Simulation summary

Formula	System	Method	Remark	Result
low-cristobalite SiO$_{2}$(101) (single-silanol coverage: 4.9 nm⁻²)	band of the O-H stretch of hydrogen-bonded OH bonded to Si (the lower in wavenumber of 2 such; one mode per cell) at the reacting site after the step Hf-O-H* + AlMe3 → Hf-O-AlMe2* + CH4 (earlier: HfCl4 binds at O-H and loses Cl as HCl, then H2O replaces the grafted group's Cl with OH, releasing HCl (three times)), slab model with a cell area of 1.6 nm²	PBEsol	not checked against measurements; the product may have lower forms	IR intensity per cell with the field normal to the surface 580 km/mol
a-InGaZnO$_{4}$ with 6.9 surface OH sites per nm²	band of the symmetric Mo-O stretch of O bonded to Mo (one mode per cell) at the reacting site before the step O-H* + O-MoO2Cl* → (O)2MoO2* + HCl (earlier: MoO2Cl2 binds at O-H and loses Cl as HCl), slab model with a cell area of 1.2 nm²	rev-vdW-DF2	not checked against measurements; one small patch, and a learned potential made the glass	IR intensity per cell with the field normal to the surface 33 km/mol
otherwise H-covered Si(110)	band of the Si-H stretch of SiH bonded to three Si (one mode per cell) beside the reacting site before the step H2O(g) → OH* + H* (at two bonded surface atoms (bare Si and bare Si)), 1.3 nm² cell	PBEsol	not checked against measurements; rough, from few k-points	IR band intensity per simulation cell (sum over both field directions parallel to the surface) 83 km/mol
hydroxylated (-111) face of monoclinic-phase HfO$_{2}$ with singly coordinated OH at 2.3 nm⁻² and bridging OH at 2.3 nm⁻²	band of the symmetric Ru-C stretch of CH bonded to two C and Ru (one mode per cell) at the reacting site after the step O-H* + RuCp2 → O-Ru(C5H5)* + CpH, slab model with a cell area of 1.3 nm²	rev-vdW-DF2	not checked against measurements; the product may have lower forms	IR intensity per cell with the field normal to the surface 2.0 km/mol
β-Si$_{3}$N$_{4}$(0001) (NH$_{2}$: 6.0 nm⁻², NH: 6.0 nm⁻²)	band of the C-H stretch of CH2 bonded to C and N (mixed with the C-H stretch of CH3 bonded to N; the lower in wavenumber of 2 such; 4 modes per cell) at the reacting site after the step N-H* + Hf(NEtMe)4 → N-Hf(NEtMe)3* + HNEtMe, slab model with a cell area of 1.5 nm²	rev-vdW-DF2	not checked against measurements; the product may have lower forms	IR intensity per cell with the field normal to the surface 28 km/mol
bare Mo(110)	band of the symmetric stretch of H bonded to Mo and Si (mixed with the antisymmetric stretch of H bonded to Mo and Si; 2 modes per cell) at the reacting site after the step SiH2Cl2 → SiH2Cl* + Cl*, 1.1 nm² cell	r²SCAN+rVV10	not checked against measurements; the product may have lower forms	IR intensity per cell with the field normal to the surface 31 km/mol